Calculated properties

BiSAt [P2₁/m, No. 11], Te_At center, substitution level 1/8 / HSE06+D3(BJ) (remark: doubtful: a hybrid seldom loses a moment, so this one has probably kept a false state from its start) / calculated width of the largest electronic gap close to EF 1.635 eV / calculated energy gap between occupied and unoccupied states 0.000 eV / total magnetization of the cell 0.008 μ_B / largest local spin magnetic moment μ_spin 0.031 μ_B
Ir₅CoAl₄ [P4/mmm, No. 123], (1 1 0)-oriented surface, film 6.3 angstroms in thickness / HSE06 hybrid DFT / density of electronic states g(E) within roughly 0.2 eV on either side of the Fermi level 0.381 states/eV per atom / spin polarisation of the electronic states near the Fermi level -13.15 % / largest local spin magnetic moment μ_spin 2.448 μ_B